Calculated properties

According to RPBE//r²SCAN+rVV10, the reaction Al-O-H* + AlMe3 → Al-O-AlMe2* + CH4 (next cycle's ligand exchange; following O-H* + AlMe3 → O-AlMe2* + CH4 and then O-AlMe2* + H2O → O-AlMe(OH)* + CH4 and then O-AlMe(OH)* + H2O → O-Al(OH)2* + CH4; the grafted Al is bonded to one O and one OH of the surface) on (101)-oriented alpha-cristobalite SiO2 with a silanol number of 4.9 OH/nm2 (all single silanols) (lateral cell size 1.63 nm²) (remark: r2SCAN+rVV10 missed its lab check on barriers; a barrierless path may exist; the reference surface relaxed to a lower form; the starting fragment isn't quite the equation's) has an E_act (adsorbed reactants → TS) of 0.20 eV, a barrier height measured from the separated reactants of -0.51 eV and an activation barrier for the reverse reaction, starting from the adsorbed products of 0.67 eV. At the G0W0@ωB97X-D3(BJ)//ωB97X-D3(BJ) level, gaseous GeMeF2 (name: difluoro(methyl)germanium) (remark: not checked against measurements) shows a BE of occupied level 13 (levels counted from the highest, degeneracies grouped) of 16.0 eV, a BE of occupied level 14 (levels counted from the highest, degeneracies grouped) of 16.2 eV, a BE of occupied level 15 (levels counted from the highest, degeneracies grouped) of 18.3 eV, a BE of occupied level 16 (levels counted from the highest, degeneracies grouped) of 18.7 eV, a BE of occupied level 17 (levels counted from the highest, degeneracies grouped) of 23.7 eV and a BE of occupied level 18 (levels counted from the highest, degeneracies grouped) of 35.8 eV.